Simulation summary

compound; symmetry; functional; E_mix (ref. FeN₂ and FeS₂, both Pnnm) [meV atom⁻¹]; ν (Hill average); isotropic aggregate VP [km/s]; aggregate shear-wave velocity VS [km/s]; θD from the mean sound velocity [K]
Fe₂NS₃; Pm; PBEsol; 217.1; 0.220; 8.342; 4.999; 728.2